When Ca3LaTe4 (calcium lanthanum telluride) in Cmmm is calculated with r2SCAN+rVV10, the daylight through a 10 nm film is 88 %, the width of hyperbolic range is 0.00 eV and the mean interband ε2 from 800 to 2500 nm is 0.89.
We ran DFT-r2SCAN on FrZn3F9 in P6/mmm and found that its daylight through a 10 nm film is 92 %, its width of hyperbolic range is 0.00 eV and its mean interband ε2 from 800 to 2500 nm is 2.8.